Calculated properties

Calculations on the (100) surface of CdSn2O3 (C2/m) (13.7 Å film) with DFT-PBEsol (remark: doubtful: it includes the strain energy of another functional's geometry) yield a surface energy per unit area of 0.6 J/m^2.
Calculations on the (100) surface of TiNiSi2 (Pmn21) (7.6 Å film) with DFT (LDA) (remark: doubtful: it includes the strain energy of another functional's geometry) yield a surface energy per unit area of 1.8 J/m^2.
With DFT-PBE, we obtain for the ZnAl2(10-10) surface (No. 164) (thickness t = 7.3 Å) a surface energy per unit area of 1.0 J/m^2.
Calculations on the HfZr2S6(11-20) surface (No. 164) (thickness t = 9.4 Å) with DFT (LDA) (remark: doubtful: it includes the strain energy of another functional's geometry) yield a surface energy per unit area of 0.3 J/m^2.